{"formula": "Cd₂SeTe", "sg": "R3m", "case": "biaxially strained by +3% in the (0001) plane", "xc": "PW91", "calculated bandgap energy [eV]": 0.33}